pristine Ru(0001), intact adsorbed HNMe2, coverage 0.99 per nm² by r²SCAN on r²SCAN+rVV10 geometries => adsorbate-modified work function 3.99 eV
rutile titanium dioxide, S dopant on an O site (SO) by r²SCAN with HSE06 band edges (remark: an unsure finite-size correction) => 0–0 transition energy for hole capture starting from charge state +5 2.64 eV, relaxation energy for hole capture in charge state +5 2.03 eV, average phonon energy for hole capture in charge state +5 42 meV, lower-bound Huang-Rhys factor for capture of a hole by the defect with charge +5 47.9, ΔE_b (classical, nonradiative hole capture, q = +5) 0.05 eV
amorphous In-Ga-Zn oxide (In:Ga:Zn = 10:1:1), In atom (neighbours O at 2.13, 2.16, 2.23, 2.23 and 2.51 Å; H at 1.85 Å; nearest metal In at 3.27 Å; 1.85 Å from the defect) at an O vacancy holding one H (charge -1; as H on metal; the missing O was bonded to 3 In; nearest metals In at 2.1 Å, In at 2.1 Å, In at 3.1 Å, In at 3.6 Å and Ga at 3.7 Å) by HSE06 on r²SCAN geometries (remark: such values missed their lab check, which had only other elements; a learned potential made the glass; it may ionize in a larger cell; metals trap two of the electrons, and in HSE06 such forms are almost never as stable as charge +1; includes a lasting rearrangement of the glass) => ¹¹⁵In quadrupole coupling C_Q (eQV_zz/h) -289 MHz, η (EFG) 0.78
reaction of Al(C₂H₅)₃ with Si₂H₆ to form Al(C₂H₅)₂(SiH₃) and SiH₃CH₂CH₃ in the gas phase by ωB97X-D3(BJ) => change in entropy from reactants to products at 298 K and 1 bar 22.8 J/(mol K), zero-point energy correction to the reaction enthalpy 3.0 kJ mol⁻¹
H₂S on AlN(0001) carrying F at a 3:4 ratio to the top Al atoms, coverage 1.00 per nm², intact by r²SCAN+rVV10 (remark: not checked against measurements; the slab has an unscreened polarization field; a bond of the surface opens) => adsorbate binding energy E_b (more negative = stronger binding) -1.82 eV
charge-compensated Al/Si co-doped polar orthorhombic ZrO₂ (Pca2_1) with Al on 12.5% and Si on 6.25% of cation sites and vacancies on 3.12% of O sites, stress-free, one quasi-random Zr26Al4Si2O62 cell, single domain, axis 1 the long one and 3 along the polarization as counted from fluorite by r2SCAN meta-GGA (remark: not checked against measurements; the polar phase is strongly distorted) => C44 64 GPa, C55 16 GPa, C66 65 GPa
gaseous Hdmpd⁺, doublet, cation of: 2,4-dimethyl-1,3-pentadiene by ωB97X-D3(BJ) => zero-point energy correction 4.619 eV
SiI₂OCH₃(a) → CH₃O(a) + SiI₂(a) at the Si-terminated TaSi₂(101̄2) surface by harmonic transition-state theory on rev-vdW-DF2 (remark: this method missed its lab check on barriers) => log10 of the rate constant of the forward reaction in s⁻¹ at 200 °C 9.9, log10 of the rate constant of the forward reaction in s⁻¹ at 300 °C 10.4, log10 of the rate constant of the forward reaction in s⁻¹ at 400 °C 10.7, log10 k_b (s⁻¹ per site, unit coverages) at 300 °C 10.5
4H-silicon carbide (space group P6₃mc), Fe dopant on a Si site (FeSi), 4H polytype, charge +2, spin 1, on the hexagonal site of Si, about C3v symmetry, nucleus: C with 1 Fe at 1.91 Å and 3 Si at 1.92 to 1.93 Å, 1.91 Å from the atom with the most spin by HSE06 hybrid DFT (remark: may be spin-contaminated) => isotropic ¹³C hyperfine coupling constant -12.9 MHz, b(¹³C) (where A∥ = a + 2b) -6.49 MHz, atomic spin population (Voronoi partitioning) -0.145 electrons, site-projected net spin of s character (PAW sphere) -0.007 electrons, net p-electron spin within the atom's projector augmented-wave sphere -0.094 electrons
atomic N adsorbed on fluorinated α-Al2O3(0001), with 15.3 bridging F per nm², coverage 0.73 per nm² by r²SCAN+rVV10 (remark: not checked against measurements) => adsorbate binding energy E_b (more negative = stronger binding) -0.07 eV, adsorption energy referenced to half a gas-phase N₂ molecule 4.73 eV
amorphous InGaZnO4 (cooled at 270 K/ps), 12 O atoms (those within 4 Å of the defect) at an O vacancy (charge +2; the missing O was bonded to 1 In, 1 Ga and 2 Zn; nearest metals In at 2.2 Å, Ga at 2.4 Å, Zn at 2.4 Å, Zn at 2.5 Å and In at 3.6 Å) by r2SCAN meta-GGA (remark: not checked against measurements; a learned potential made the glass; without the cell's charged background, about 0.2 eV higher per unit of positive charge) => mean initial-state ΔE_B(O 1s) relative to the same atoms with no defect 0.19 eV
amorphous ternary oxide containing indium and gallium in a mole ratio of 1 to 1, O atom (bonded to 3 In and 1 Ga; 3.36 Å from the defect) at interstitial H (charge +1; as a hydroxyl; nearest metals In at 2.6 Å, In at 2.7 Å, In at 2.7 Å, In at 3.0 Å and Ga at 3.0 Å) by r2SCAN meta-GGA (remark: not checked against measurements; a learned potential made the glass; includes a lasting rearrangement of the glass; without the cell's charged background, about 0.2 eV higher per unit of positive charge; with the core hole its sign may differ) => ΔE_B(O 1s, initial state) with respect to the pristine-film O average 0.67 eV, initial-state ΔBE(O 1s) vs. the same atom without the defect -0.12 eV
baddeleyite-type (P21/c) Hf₀.₅Zr₀.₅O₂ with Si substituting 3.12% of the cations and uncompensated vacancies on 1.56% of the O sites, stress-free, one quasi-random Zr16Hf15SiO63 cell by r²SCAN+rVV10 (remark: not checked against measurements) => tr(ε^S)/3 (static, relative) 18.4, direction-averaged optical permittivity 4.91, minimum principal value of the static relative permittivity tensor at fixed strain 15.1, middle eigenvalue of the static dielectric tensor at fixed strain 19.0, highest principal static relative permittivity at constant strain 21.0
free-standing (010) slab of antipolar orthorhombic (Pbca) Hf₀.₅Zr₀.₅O₂ with 6 cation layers, indexed on a 10.0 × 5.2 × 5.1 Å cell, Hf and Zr in alternate planes, at +3% biaxial strain, bare by r²SCAN+rVV10 (remark: not checked against measurements; it may have no barrier to the lower form; only metastable) => layer-averaged cation Bader charge (cation layer 1, numbered from the side with the higher vacuum level) 2.58 e, layer-averaged cation Bader charge (cation layer 2, numbered from the side with the higher vacuum level) 2.67 e, layer-averaged cation Bader charge (cation layer 3, numbered from the side with the higher vacuum level) 2.68 e, layer-averaged cation Bader charge (cation layer 4, numbered from the side with the higher vacuum level) 2.68 e, layer-averaged cation Bader charge (cation layer 5, numbered from the side with the higher vacuum level) 2.65 e, layer-averaged cation Bader charge (cation layer 6, numbered from the side with the higher vacuum level) 2.59 e
CdSe (cadmium selenide) (space group P6₃mc), prismatic-plane stacking fault on (112̄0), with a shift of 1/2[1-101] by LDA on r²SCAN geometries (remark: not checked against measurements) => fault energy per unit area 245 mJ/m²
bare W(110) surface, reaction Hf(OtBu)4 → C16H35HfO4* + H* (by C-H scission; Hf(OtBu)4 = tetrakis(tert-butoxo)hafnium), 1.48 nm² cell by RPBE//r²SCAN+rVV10 (remark: not checked against measurements) => ΔE_rxn (separated reactants → adsorbed products) 1.35 eV
Cs adatom on a free-standing h-BN monolayer with a 21.8° 5-7 grain boundary with B-B bonds by RPBE on r²SCAN+rVV10 geometries (remark: the same calculation in r2SCAN+rVV10 missed its lab check) => adsorption energy at the most stable site, relative to the isolated atom (positive = bound) 0.19 eV, relative energy of the permeation transition state (reference: isolated atom) 8.99 eV, energy at the most stable site relative to an adatom on the pristine sheet -0.28 eV, relative energy of the pass-through transition state (zero: adatom on pristine sheet) 8.89 eV
IrAl (space group Pm3̄m), unsupported 0.45-nm-thick nanosheet with (100) faces, made, 3 atomic layers, both faces Al-terminated, 300 K, current along [011] by r2SCAN meta-GGA (remark: not checked against measurements) => ballistic conductance per unit width 5.34 G₀/nm, area-specific ballistic conductance G_bal/A 0.921 ×10¹⁵ S/m², ballistic G/A as a fraction of the bulk value 3.01, bulk-normalized conductivity (CRTA, same τ as bulk) 2.13
SiCl₂I on CsCl-structured RuSi(110), mixed Ru/Si termination by rev-vdW-DF2 => minimum adsorbate–surface Si–Ru distance 2.35 angstrom, minimum adsorbate–surface I–Ru distance 2.78 angstrom, intramolecular Cl–Si bond length of the adsorbed species 2.09 angstrom, intramolecular Si–I bond length of the adsorbed species 2.66 angstrom
ring-opening reaction between aqueous HF₂⁻ and the strained-SiO₂ model compound SiF₂O(SiH₂O)₂ via Si–O scission at SiF₂-O, 3 further explicit waters, etchant at 1 mol/L, an alternative to the lowest path found, associative path by LC-ωPBE-D3(BJ)/SMD//B3LYP-D4 (remark: this method missed its lab check) => largest free energy barrier at 25 °C measured from the reactants or any preceding minimum 25.8 kJ mol⁻¹
MFM capacitor at V = 0 (film: Pca21 Hf₀.₅Zr₀.₅O₂ (001), both electrodes: TiN (111) with Ti termination), 8 cation planes thick, ordered alloy, rock-salt TiN strained to fit the film, abrupt single-domain model, polarization counted from cubic fluorite, with Ti in place of all the outermost cations at its top interface by r²SCAN+rVV10 (remark: not checked against measurements; sensitive to spin; such voltages were far off in lab checks, mostly with the wrong sign) => built-in bias from the top-minus-bottom electron barrier difference at zero electric displacement 0.30 V
oxygen vacancy in amorphous In–Ga–Zn–O (In:Ga:Zn = 1:3:6), 154-atom sample no. 7 by HSE06 (relaxed in HSE06) (remark: a learned potential made the glass; not checked against measurements; the RPA puts such levels lower in energy) => CTL (+2/0) depth from the CBM, most stable site at each charge 0.22 eV
Al(CH₃CH(CH₂)CH₃)I surface species on Al₃Sc(111) whose outermost layer consists of Al and Sc atoms by optB88-vdW//rev-vdW-DF2 (remark: the same calculation in rev-vdW-DF2 missed its lab check) => formation energy referenced to solid Al and gas-phase CH₄, HI and H₂ -0.25 eV
HfCl₃⁺ + SiCl₃⁻ channel in the electron-impact ion-pair dissociation of gas-phase Hf(SiCl₃)Cl₃ by PBE0-D3(BJ)//ωB97X-D3(BJ) (remark: not checked against measurements) => thermochemical threshold at 0 K 7.68 eV